Within RPBE, interstitial C at the Σ5 (210)[001] symmetric tilt grain boundary in CsCl-type RuAl (0.84 solute atoms per nm²) (remark: not checked against measurements) is found to have a segregation energy from the same sort of site in bulk RuAl (negative if bound) (most stable site) of -0.63 eV.